Calculated properties

crystal; symmetry; case; theory; density of states within about 0.4 eV of the Fermi energy [states/eV per atom]
Mg3Pt2PdGa3; P31m; neutral Ga-on-Pt antisite, 27-atom cell; r2SCAN+D3(BJ)-ATM; 0.322